Task: estimate the DFT-LDA result for Hf2VC3 (space group P-3m1).
Answer: average DOS within approximately ±0.2 eV of the Fermi level 0.397 states/eV per atom

Q: What does GGA-PBEsol give for lutetium replacing hafnium (Lu_Hf) in HfNb3O6 (space group R-3) (site fraction 1/4) (remark: doubtful: the moment doesn't fit the electron count, so bands are partly filled on this k-mesh)?
A: The net magnetic moment of the simulation cell (spin only) is 0.725 μB and the maximum spin magnetic moment on a single atom is 0.047 μB.

Q: What does GGA-PBEsol give for N substituting for O (next to 2 Ca and 2 Hf) in orthorhombic CaHfO3 (space group Pnma) (1 in 24)?
A: The net magnetic moment of the simulation cell (spin only) is 1 μB and the maximum spin magnetic moment on a single atom is 0.639 μB.

Q: What does DFT-LDA give for Co3IrGa4 (space group Pmmm) (remark: doubtful: it includes the strain energy of another functional's geometry)?
A: The E_f is -0.32 eV atom⁻¹.